With HSE06-D3(BJ)//r2SCAN+rVV10, we obtain for the reaction O-H* + O-Ga(OH)2* → (O)2Ga(OH)* + H2O (condensation; following O-H* + GaMe3 → O-GaMe2* + CH4 and then O-GaMe2* + H2O → O-GaMe(OH)* + CH4 and then O-GaMe(OH)* + H2O → O-Ga(OH)2* + CH4; the grafted Ga is bonded to one O and one OH of the surface) on β-Ga₂O₃(010), hydroxylated, terminal OH 5.8 nm⁻², bridging OH 5.8 nm⁻² (1.37 nm² simulation cell) (remark: not checked against measurements; a higher saddle may lie on the way; may be largely strain) an E_a of 0.50 eV and a barrier for the back reaction of the adsorbed products of 0.05 eV.
Calculations on N trapped at a vacancy of Al in Ta2AlC (P63/mmc) (N next to 3 Al and 2 Ta, including the vacancy's formation, N taken from NH3 with release of H2, removed Al referred to the pure element) with RPBE on rescaled r2SCAN geometries (remark: not checked against measurements; a site further from the vacancy may bind it more) yield a solution energy E_sol excluding zero-point energy of 2.69 eV and a ZPE-corrected solution energy (ZPE from r2SCAN) of 2.30 eV.
With r2SCAN+rVV10, we obtain for the band of the Ge-N stretch of N bonded to two C and Ge (mixed with the skeletal bend at N bonded to two C and Ge; the higher in wavenumber of 2 such; one mode per cell) at the reacting site after the step Ge-H* + Hf(NEtMe)4 → Ge-NEtMe* + HfH(NEtMe)3 on Ge(100)-(2×1), with one H on each dimer atom (1.3 nm² cell) (remark: not checked against measurements; the product may have lower forms) an IR intensity per cell with the field normal to the surface of 5.3 km/mol.
Calculations on the band of the scissor of CH2 bonded to C and two Ru (2 modes per cell) at the reacting site after the step Et* → CH2=CH2* + H* (earlier: Et is adsorbed alone) on uncovered (0001) face of ruthenium (slab model with a cell area of 1.0 nm²) with rev-vdW-DF2 (remark: not checked against measurements; the product may have lower forms) yield an IR intensity per cell with the field normal to the surface of 2.7 km/mol.
Calculations on an excess Rh atom in non-crystalline Na₂Si₂O₅ (q = 0 e, averaged over the simulation cells) with r2SCAN (remark: a learned potential made the glass) yield a Bader charge on the rhodium (Rh) atom before migration of -0.03 e, a M_tot (initial state of migration) of 1 μ_B, a d_NN(Rh) in the initial state of migration of 2.08 Å and a host strain energy at the start of the migration path of 3.02 eV.
With ωB97M-V/SMD//B3LYP-D4, we obtain for the aqueous reaction SiF₃-OH + H₂PO₄⁻ (Si–O bond scission) (extra explicit waters: 3, etchant: 1 M, mechanism: associative) (remark: this method missed its lab check) a gas-phase electronic contribution to the activation free energy at 25 °C of -47.9 kJ mol⁻¹, a continuum solvation correction ΔΔG_solv to the free-energy barrier at 25 °C of 95.8 kJ mol⁻¹, a contribution of the zero-point energy change to the free energy of activation at 25 °C of -1.2 kJ mol⁻¹, a thermal enthalpy correction to ΔG‡ (excluding ZPE) at 25 °C of 1.4 kJ mol⁻¹ and a −TΔ‡S (25 °C) of -4.5 kJ mol⁻¹.
Calculations on a Pca2_1 HfO₂ (111) slab in vacuum (6 cation layers) (polar c axis, 1 OH⁻ and 1 H⁺ on the positive and negative faces respectively, doping 2 Gd_Hf and 1 O vacancy per 45 Å², dopants in the slab center) with r2SCAN on r2SCAN+rVV10 geometries (remark: not checked against measurements; the doped film is only metastable) yield a dissolution energy of bixbyite Gd₂O₃ with displaced host cations forming monoclinic HfO₂ of 0.294 eV per Gd.
Calculations on an In atom (bonded to 6 O at 2.03 to 2.46 Å) in amorphous oxide with a metal composition of In:Ga:Zn = 1:2:1 (quenched sample no. 7, free of defects) with r2SCAN with semicore states (remark: such values missed their lab check, which had only other elements; a learned potential made the glass) yield a ¹¹⁵In nuclear quadrupole coupling constant (C_Q) of -266 MHz.
With r2SCAN molecular dynamics, we obtain for the recoil ejection of Al from the surface of fluorinated α-Al₂O₃(0001) (terminal F 5.1 nm⁻², bridging F 5.1 nm⁻²) (Al launched straight out along the surface normal, E_recoil = 24.94 eV, 5×Al-O + 1×Al-F bonds, 3.24 Å under the highest atom, A = 1.37 nm², T = 0 K, one run) a force pulling the Al atom back toward the surface at 78.66 fs of 0.35 eV/Å and a force pulling the Al atom back toward the surface at 87.36 fs of 0.29 eV/Å.
With r2SCAN+rVV10 on rev-vdW-DF2 geometries, we obtain for an ordered monolayer of the amine C12H27N (R-NH2 → RNH2*, R = dodecyl) on pristine (101̄0) face of GaN (areal density 3.04 nm⁻², 1-molecule supercell) (remark: this kind of calculation missed its lab check; such changes were mostly too negative; protons moved, so the layer isn't quite the equation's product) a surface-dipole contribution to the work function change on coating (vacuum-level step, no band bending) of -0.69 eV.
Calculations on polar orthorhombic (Pca21) Hf0.75Zr0.25O2 with Mg on 6.25% of the cation sites and compensating vacancies on 3.12% of the O sites (stress-free, one quasi-random Hf23Zr7Mg2O62 cell, uniform polarization reversal with oxygen crossing the cation planes, through Pbcm) with r2SCAN+rVV10 yield a mean anion shift relative to the cation sublattice of 0.741 Å and a mean effective charge of an anion over its switching displacement of -2.00 e.
With r2SCAN, we obtain for the point defect Y_Si in titanium disilicide (TiSi₂) (Cmcm) (most stable of the symmetry-inequivalent sites) (remark: not checked against measurements) a defect formation energy of dissolved Y, chemical potentials fixed by bulk Y and bulk Si of 2.22 eV.
With r2SCAN ΔSCF, we obtain for a Ga atom (neighbours O at 1.90, 1.93, 1.94 and 1.99 Å; H at 1.67 Å; nearest metal Ga at 2.94 Å; 1.67 Å from the defect) at an O vacancy holding two H (charge 0; as two H on metals; the missing O was bonded to 3 Ga; nearest metals Ga at 2.0 Å, Ga at 2.1 Å, Ga at 2.5 Å, Ga at 3.4 Å and In at 3.5 Å) in amorphous In-Ga oxide (In:Ga = 1:5) (remark: not checked against measurements; a learned potential made the glass) a ΔE_B(Ga 2p) with respect to the pristine-film Ga average of 0.26 eV.
Calculations on SiH3 adsorbed on Rh(111) precovered with 2.5 Me-amd per nm² (1.57 nm² cell, Me-amd: N,N'-dimethylacetamidinate) with rev-vdW-DF2 (remark: a bond is so stretched that an adsorbate may be little more than its pieces) yield a closest Si(ads)–Rh(surf) contact of 2.26 Å, a closest H(ads)–Rh(surf) contact of 1.62 Å and a longest Si-H bond length in the adsorbate of 1.79 Å.
With HSE06-D3(BJ)//r2SCAN+rVV10, we obtain for the etch step *InF + F2(g) → *InF-F + F (on 1 As), where F is shared with In (F2 splitting its F-F bond; once the site has reacted with 1 F2) on bare InAs(110) (1.57 nm² cell) (remark: not checked against measurements; a barrierless path may exist; a higher saddle may lie on the way; a lower path may exist; the saddle covers only a later part of the step) an activation energy referenced to the starting configuration of the path of 0.27 eV and an energy of the transition state relative to the isolated reactants of -5.37 eV.
With PBEsol, we obtain for the band of the symmetric C-H stretch of CH3 bonded to C (3 modes per cell) at the reacting site after the step Si-H* + Hf(NEtMe)4 → Si-Hf(NEtMe)3* + HNEtMe on H/Si₀.₅Ge₀.₅(100)-(2×1) with two H per dimer (one on each atom) (slab model with a cell area of 1.2 nm²) (remark: not checked against measurements; one random arrangement of the alloy; the product may have lower forms; rough, from few k-points) an infrared intensity per cell, sum of the two in-plane polarizations of 97 km/mol.
Calculations on P on Si's site next to Ti on Si's site in beta-Si3N4 (P63/m) (charge -2, spin 1/2, about C1 symmetry, nucleus: P with 3 N at 1.66 to 1.77 Å, part of the defect, 3.25 Å from the atom with the most spin) with HSE06 yield an integrated spin magnetization in the atom's Voronoi volume of 0.009 electrons, a N_s↑ − N_s↓ in the atom's PAW sphere of 0.002 electrons and a spin-up minus spin-down p occupation in the atom's PAW sphere of 0.008 electrons.
With HSE06, we obtain for a nearest-neighbor S_C–Nᵢ pair in 4H-carborundum (4H, charge state 0, S = 1/2, C(h) site, approx. C1 symmetry) (remark: this charge is never the stable one) a sum of C atomic spin populations of 0.31 electrons, a sum of N atomic spin populations of 0.00 electrons, a sum of S atomic spin populations of 0.02 electrons and a sum of Si atomic spin populations of 0.67 electrons.
With HSE06 on r2SCAN+rVV10 geometries, we obtain for a free-standing (001) film of 6 cation layers cut from polar orthorhombic (Pca21) ZrO2 (polar axis c, with 1 × (O²⁻ added on the positive face and O²⁻ taken off on the negative face) per 27 Å² cell, faces named by its polarization as cut) (remark: not checked against measurements; the film left that phase as it relaxed, and what it became depends on the search) a surface excess energy per unit area relative to the parent crystal, averaged over both sides of 1.276 J/m^2, an excess energy over the monoclinic bulk crystal (space group P21/c) of 416.9 meV per cation and a ΔE_vac (P+ surface minus P− surface) of 0.00 eV.
Calculations on PtCp adsorbed on Pt(111) with rev-vdW-DF2 (remark: this method missed its lab check) yield a formation energy (reference species: Pt(s), CH₄(g), H₂(g)) of 5.04 eV.
Calculations on Cu at the Σ3 (111)[1-10] symmetric tilt grain boundary (coherent twin) in fcc Al (1.21 solute atoms per nm²) with RPBE (remark: the same calculation in r2SCAN missed its lab check; the solute's site lies off the boundary plane) yield a most negative segregation energy among the sites, from the most stable site in bulk Al (negative = attractive) of 0.01 eV.
Calculations on the cleavage of the Ge–O bond by H₃PO₄ in water for the Ge(OH)₃-OGe(OH)₃ cluster model of GeO₂ (1 additional explicit water molecule(s), etchant 1 mol/L, associative pathway) with LC-ωPBE-D3(BJ)/SMD//B3LYP-D4 (remark: this method missed its lab check) yield a ΔG‡ at 25 °C (maximum rise in G from the reactants or any prior minimum) of 40.9 kJ mol⁻¹ and a log10(k_Eyring/s⁻¹) per bond at 25 °C with 1 mol/L etchant of 5.6.
With DD-PBE0 on r2SCAN geometries, we obtain for an extra Sr atom in amorphous Ta2O5 (charge +2, mean over cells) (remark: not checked against measurements; a learned potential made the glass; a lower path may be missing) an activation barrier for moving 10 Å from the ground-state site of 3.03 eV.
Calculations on the etch step *In + *OH + HF(g) + NH3(g) → *In-F + H2O(g) + NH3(g) (HF turning OH into H2O, with NH3 as the proton's relay) on hydroxylated bixbyite In₂O₃ (111) surface at a bridging-OH density of 3.4 nm⁻² (lateral cell size: 1.78 nm²) with rev-vdW-DF2//r2SCAN+rVV10 (remark: not checked against measurements; a better way to the gas may need less; includes a rearrangement after desorption) yield a total desorption energy of the two gaseous products of 1.68 eV.
Calculations on an O atom (bonded to 2 Si at 1.67 to 1.71 Å and 1 Hf at 2.79 Å; 5.0 Å from the defect's centre; 1.1 Å into the amorphous SiO2 from the interface) at an O vacancy (charge +2; 2.5 Å into the monoclinic HfO2 from the interface) in a stack of monoclinic HfO₂(001) slab supported on non-crystalline SiO₂ with PBEsol ΔSCF on HSE06 geometries (remark: atoms' shifts narrowly missed their lab check; one small model of the interface) yield a change in the same atom's O 1s binding energy on introducing the defect of 0.83 eV, an initial-state O 1s binding energy shift relative to the same atom in the defect-free structure of 1.03 eV and a final-state contribution to the O 1s core-level shift relative to the same atom without the defect of -0.20 eV.
Calculations on an O atom (bonded to 4 In at 2.07 to 2.37 Å) in amorphous oxide with a metal composition of In:Ga:Zn = 4:1:1 (quenched sample no. 7, free of defects) with r2SCAN with semicore states (remark: such values missed their lab check; a learned potential made the glass) yield a NQCC C_Q for ¹⁷O of 3.01 MHz.
Calculations on outward diffusion of O at the Al-terminated Al3Ti(110) surface (the most weakly bound atom of an adsorbed layer of 5.7 O atoms/nm² (4 per cell), with the others left on the surface, from its most stable site up to 2.15 Å deep to that on the surface) with r2SCAN+rVV10 on rescaled rev-vdW-DF2 geometries (remark: not checked against measurements; a lower minimum on the inner side makes the barrier from there higher; the highest saddle may be that of a move along the surface; the saddle leads to a state with another adatom moved; not the effective barrier, as the route passes a lower minimum that would trap the atom) yield an E_TS − E_IS without zero-point energy of 0.36 eV.
With rev-vdW-DF2, we obtain for an ordered monolayer of the carboxylic acid C12H24O3 (R-COOH → RCOO* + ½ H2, R = 11-hydroxyundecyl) on bare W(110) (remark: not checked against measurements; a small difference, which magnifies errors; at one density or more, a carboxylate has bent over, and binds through its carbon too) a differential reaction energy per molecule from 3.54 to 4.04 molecules/nm² (negative = favorable) of -2.5 eV.
Calculations on a silicon vacancy near the interface of SiO₂ with the (001) surface of relaxed Si₀.₅Ge₀.₅ (z = 4.9 Å into Si₀.₅Ge₀.₅, with z = 0 at interface 2, site surrounded by 2 Ge and 2 Si nearest neighbours) with HSE06 (remark: one site in one model; one charge is only metastable; the defect moves or rebonds away from this site; a nearby site is lower; a lower state of another sort isn't counted; its rebonding leaves an atom further out short of a bond; this method missed its lab check) yield an energy of the -1/-2 transition level relative to the valence-band edge of Si₀.₅Ge₀.₅ of -0.08 eV, a trap level (-1/-2) below E_C of Si₀.₅Ge₀.₅ of 1.01 eV, a -1/-2 trap level above the valence band edge of amorphous SiO₂ of 4.17 eV and an E_c − E(-1/-2), amorphous SiO₂ of 3.30 eV.
With PBEsol on HSE06 geometries, we obtain for the point defect Pt_Ga in gallium(III) phosphide (GaP) (charge -2, spin 1/2, about Cs symmetry, nucleus: Ga with 4 P at 2.32 to 2.38 Å, 3.72 Å from the atom with the most spin, mean of 3 alike) (remark: the isotropic part lacks core polarization) an A_iso(⁶⁹Ga) of 113 MHz and an anisotropic part (A∥ − a_iso)/2 of the ⁶⁹Ga hyperfine interaction of 4.95 MHz.
Calculations on a Pca2_1 HfO₂ (010) slab in vacuum (6 cation layers) (26 Å² surface cell with 1 × (3 O removed, 2 N substituted in) on each side, polar along [001]) with LDA on r2SCAN+rVV10 geometries (remark: not checked against measurements; the bare film is only metastable) yield an energy of the substituted film plus released H₂O minus that of the bare film plus consumed NH₃, per 3 O replaced by 2 N of 5.141 eV.
Calculations on an O atom (bonded to 1 In and 2 Ga; 3.84 Å from the defect) at an O vacancy (charge 0; the missing O was bonded to 1 In and 3 Ga; nearest metals Ga at 1.5 Å, Ga at 2.0 Å, Ga at 2.4 Å, In at 2.5 Å and Ga at 3.2 Å) in amorphous oxide with a metal composition of In:Ga:Zn = 1:4:1 with r2SCAN (remark: not checked against measurements; a learned potential made the glass; with the core hole its sign may differ) yield a ΔE_B(O 1s, initial state) with respect to the pristine-film O average of -0.51 eV and an initial-state contribution to the O 1s binding energy shift, referenced to the same atom with no defect present of 0.11 eV.